Computed values

Ge3Sn5 (Cm)
functional: PET-MAD-S 1.6 (machine-learned potential)
average volume per atom: 32.2 A^3/atom

BST 50/50 (Fm-3m)
functional: GGA-PBE
average volume per atom: 12.6 A^3/atom

Cu5SbAsO10 (P1)
functional: MACE-MPA-0 (machine-learned potential)
average volume per atom: 12.7 A^3/atom

Nb2ZrC3 (Immm)
functional: GGA-PBE
average volume per atom: 11.8 A^3/atom

Zr2LaKO6 (I-42m)
functional: MACE-MPA-0 (machine-learned potential)
average volume per atom: 14.3 A^3/atom

Ge4Si (Imm2)
functional: PET-MAD-S 1.6 (machine-learned potential)
average volume per atom: 22.3 A^3/atom

SnGeSe2 (Pmn21)
functional: LDA
average volume per atom: 24.0 A^3/atom

TiLiO2 (P4/mmm)
functional: MACE-MPA-0 (machine-learned potential)
average volume per atom: 9.0 A^3/atom